Computed values

r2SCAN on HSE06 geometries gives the Zn_{Al}–Si_{Al} center in AlN (charge +1, spin 1/2, about C1 symmetry, nucleus: N with 3 Al at 1.90 to 1.91 Å and 1 Zn at 2.22 Å, with the most spin) (remark: in a test radical the isotropic part was over 25% off the all-electron value) an a_iso(¹⁴N) of 32.6 MHz and a ¹⁴N anisotropic hyperfine constant b (A∥ = a + 2b) of 26.2 MHz.
r2SCAN+rVV10 gives a gain peak (mostly the symmetric C-H stretch of CH3 bonded to N) in the infrared difference spectrum (after less before, reacting groups only, field normal to the surface, 20 cm-1 line width) of the step Hf(NMe2)4 → Hf(NMe2)3* + NMe2* on unpassivated Ge(100) reconstructed into asymmetric dimers with p(2×2) periodicity (1.3 nm² supercell) (remark: not checked against measurements; the product may have lower forms) an IR intensity gained per cell (single-line equivalent at equal height) of 100 km/mol.
HSE06 on r2SCAN geometries predicts that an O atom (bonded to 1 In and 3 Zn; 3.52 Å from the defect) at interstitial H (charge +1; as a hydroxyl; nearest metals In at 2.7 Å, In at 2.8 Å, Zn at 2.8 Å, Zn at 2.8 Å and Ga at 3.1 Å) in amorphous InGaZnO_x (In/Ga/Zn molar ratio 2/1/3) (remark: such values missed their lab check; a learned potential made the glass; includes a lasting rearrangement of the glass) has a ¹⁷O C_Q of -1.87 MHz.
r2SCAN ΔSCF predicts that an O atom (neighbours Ga at 1.86 Å (which has 4 O), In at 2.11 Å (5 O), In at 2.11 Å (6 O); 2.78 Å from the defect) at an O vacancy (charge +2; the missing O was bonded to 3 In and 1 Ga; nearest metals In at 2.4 Å, Ga at 2.5 Å, In at 2.5 Å, In at 2.6 Å and Ga at 3.3 Å) in amorphous ternary oxide containing indium and gallium in a mole ratio of 2 to 1 (remark: not checked against measurements; a learned potential made the glass; includes a lasting rearrangement of the glass; without the cell's charged background, about 0.2 eV higher per unit of positive charge) has an O 1s XPS binding energy shift vs. the mean over O atoms in the defect-free film of 0.47 eV.
r2SCAN+rVV10 on rev-vdW-DF2 geometries predicts that an ordered monolayer of the phosphonic acid C12H24F3O3P (R-PO(OH)2 → RPO3H* + H*, R = 12,12,12-trifluorododecyl, H* on a surface anion) on clean anatase TiO2(101) surface (remark: not checked against measurements; a small difference, which magnifies errors; at one density or more, protons moved, so the layer isn't quite the equation's product) has an incremental reaction energy per added molecule (3.45 → 3.88 nm⁻², negative if exothermic) of -2.5 eV.
r2SCAN ΔSCF on r2SCAN+rVV10 geometries gives a Cl atom (bonded to Mo; Cl-Mo 2.28 Å) of intact adsorbed MoOCl4 on clean (-111) face of ZrO2 in the monoclinic phase (at a coverage of 0.75/nm²) (remark: not checked against measurements; partly dissociated, with a bond stretched by over 18%) a ΔBE(Cl 2p3/2) vs. Cl bonded to Mo in MoOCl4(g) of -1.70 eV, an initial-state contribution to the Cl 2p3/2 core-level shift relative to Cl bonded to Mo in gas-phase MoOCl4 of -0.64 eV and an electronic relaxation part of the chlorine 2p3/2 XPS shift, referenced to Cl attached to Mo in MoOCl4 vapour of -1.06 eV.
r2SCAN on r2SCAN+rVV10 geometries predicts that the reaction Si-C + H2S → Si-SH + H-C of one molecule with one Si-C bond in a-SiOCN (11 at.% H, Si40O40N18C10H14 supercell) (Si–C scission at a site chosen as representative, 1.88 Å bond, target Si bound to 2 O, 1 N and 1 C, leaving-group C to 2 H and 2 Si at 106°, 106° and 129° to the cleaved bond) (remark: not checked against measurements; the glass is a bond-switching model) has a relative energy ΔE of the reactant complex (free gas + empty glass = 0) of 0.80 eV.
G0W0@ωB97X-D3(BJ)//ωB97X-D3(BJ) predicts that gaseous SnCl4(NCMe) (name: (acetonitrile)tetrachlorotin) (remark: not checked against measurements) has an EB of occupied level 2 (numbered from the HOMO, degenerate levels grouped) of 11.6 eV, an EB of occupied level 3 (numbered from the HOMO, degenerate levels grouped) of 12.0 eV, an EB of occupied level 4 (numbered from the HOMO, degenerate levels grouped) of 12.5 eV, an EB of occupied level 5 (numbered from the HOMO, degenerate levels grouped) of 13.6 eV, an EB of occupied level 6 (numbered from the HOMO, degenerate levels grouped) of 13.9 eV and an EB of occupied level 7 (numbered from the HOMO, degenerate levels grouped) of 15.4 eV.
harmonic transition-state theory on optB88-vdW//rev-vdW-DF2 gives the surface reaction Ti(CH3CH(CH2)O)(ads) → Ti(ads) + CH3CH(CH2)O(ads) on Ti5Si3(0001), Si/Ti-terminated (remark: the same calculation in rev-vdW-DF2 missed its lab check on barriers; the program warned about an electronic state; the barrier may be too low, as DFT didn't follow the whole path) a log10(k_rev/s⁻¹) at 300 °C, per site at unit coverages of 4.8.
HSE06-D3(BJ)//r2SCAN+rVV10 gives the reaction Cu(NMe3)* + NMe3(g) → Cu(NMe3)2* at a top Cu atom (originally bonded to 3 Cl) on (110) CuCl surface (surface unit cell of 1.60 nm²) (remark: not checked against measurements; the whole slab distorted, so it may not be the real surface) a reaction energy for uptake of the ligand of -0.71 eV.
rev-vdW-DF2 gives the bond scission of adsorbed BH2F that gives BHF* and H* on rhodium (100) (remark: this method missed its lab check; no saddle, as the path falls straight to the products; further bonds break past the saddle) a barrier along the proposed path, relative to the adsorbed reactant of 0.00 eV and a highest energy on the proposed pathway, relative to the vapor-phase reactant of -0.10 eV.
PBEsol on r2SCAN geometries gives Mg_Zr in a-Zr41Si11N48 (averaged over sites) (remark: not checked against measurements; a learned potential made the glass; some hops differ from the host atom's; sites were chosen for an easy hop of the host's atom) a defect-pair binding energy with a neighbouring V_Zr (positive: attractive, negative: repulsive) of -0.43 eV and a vacancy-hop activation energy relative to Zr self-diffusion (migration barrier difference minus binding energy) of -1.13 eV.
LAK on r2SCAN geometries predicts that an O atom (bonded to 2 Ga and 1 Zn; to 3 Ga without the defect; 2.61 Å from the defect) at an O vacancy with one H 2.5 Å away (charge -1; as H on metal; the missing O was bonded to 2 Ga and 2 Zn; the metals nearest to the vacant site are Zn at 1.6 Å, Ga at 2.1 Å, Ga at 2.2 Å, Zn at 2.4 Å and Ga at 3.6 Å) in amorphous ternary oxide containing gallium and zinc in a mole ratio of 2 to 1 (remark: such values missed their lab check; a learned potential made the glass; metals trap two of the electrons) has a ¹⁷O C_Q of -4.76 MHz.
rev-vdW-DF2 gives the band of the O-H stretch of weakly hydrogen-bonded OH bonded to Si (one mode per cell) at the reacting site before the step O-MoCl4* + SiH4 → O-MoHCl3* + SiH3Cl (earlier: MoCl5 binds at O-H and loses Cl as HCl) on α-cristobalite SiO2(101) with 4.9 single silanols per nm² (1.6 nm² cell) (remark: not checked against measurements) an integrated IR absorption intensity per cell, polarised along the surface normal of 150 km/mol.
RPBE//rev-vdW-DF2 predicts that Hf(NH)Br4* dissociation into HfBr4* and NH* on the Hf/N-terminated HfN(100) surface (remark: this method puts whole depositions too far uphill) has a ΔE of reaction with adsorbates at infinite separation of 1.00 eV.
r2SCAN+rVV10//rev-vdW-DF2 gives the reaction Ti(CH3)Cp2* → Ti(CH3)(Cp)* + (Cp)* on Si-terminated TiSi(210) (axes b < c < a) (remark: the same calculation in rev-vdW-DF2 missed its lab check; the barrier may be too low, as DFT didn't follow the whole path) an activation energy (Ea) relative to the adsorbed reactant state of 0.37 eV.